Computed values

Crystal & System & Functional & Remark & s contribution to the local spin moment in the PAW sphere [electrons] & on-site p spin magnetisation within the PAW radius [electrons] & d spin density integrated over the atom's PAW sphere [electrons] \\
\hline
amorphous InGaZnO4 of low density (5.24 g/cm³) & In atom (neighbours O at 2.06, 2.13, 2.13, 2.17 and 2.21 Å; nearest metal Zn at 2.91 Å; 6.48 Å from the defect) at an O vacancy holding one H (charge 0; as H on metal; the missing O was bonded to 1 In, 1 Ga and 1 Zn; nearest metals Zn at 1.9 Å, In at 2.3 Å, Ga at 3.2 Å, In at 3.7 Å and In at 3.8 Å) & HSE06 on r2SCAN geometries & a learned potential made the glass; it may ionize in a larger cell; this form is never the stable one in HSE06 & 0.018 & 0.001 & 0.000 \\